Simulation summary

crystal & symmetry & theory & E$_{mix}$ (ref. SnO$_2$ and GeO$_2$, both I41/amd) [meV/atom] \\
\hline
ordered Sn$_{0.5}$Ge$_{0.5}$O$_2$ & F222, No. 22 & PET-OMat-S (machine-learned potential) & 49.34 \\